First-principles data

| Compound | Symmetry | Case | Theory | Result |
|---|---|---|---|---|
| WCoNi2Si5 | Imm2 | - | LDA | electronic DOS in a window of about ±0.2 eV centered on the Fermi energy 0.529 states/eV per atom |
| Ti4HfSiN2 | P-6m2 | - | GGA-PBEsol | electronic DOS in a window of about ±0.2 eV centered on the Fermi energy 0.644 states/eV per atom |
| AuGaSTe | R3m | in the unit cell of InGaSTe | r2SCAN+D3(BJ) | electronic DOS in a window of about ±0.2 eV centered on the Fermi energy 0.465 states/eV per atom; avg. Fermi velocity vF 4.573 10⁵ m/s |
| VNi6Si | P4/mmm | ε_[100] = -0.8%, uniaxial | r²SCAN | electronic DOS in a window of about ±0.2 eV centered on the Fermi energy 0.711 states/eV per atom; E_strain 0.426 meV/atom; longitudinal stress in uniaxial tension (+) or compression (−) -1.583 GPa |
| Na6CdSn2 | C2/m | under 6 GPa | GGA-PBEsol | electronic DOS in a window of about ±0.2 eV centered on the Fermi energy 0.167 states/eV per atom |
| Pd2Se3 | R-3m | - | mBEEF | electronic DOS in a window of about ±0.2 eV centered on the Fermi energy 0.521 states/eV per atom |
| FeCo2Ni | I-4m2 | +1.6% isotropic strain within the (001) plane | HSE | electronic DOS in a window of about ±0.2 eV centered on the Fermi energy 0.305 states/eV per atom; spin polarization P close to the Fermi level -34.08 %; largest single-site spin moment (m_max) 3.270 Bohr magnetons |
| Ti2Ni2Au | P4/mbm | - | GGA-PBEsol | electronic DOS in a window of about ±0.2 eV centered on the Fermi energy 0.634 states/eV per atom |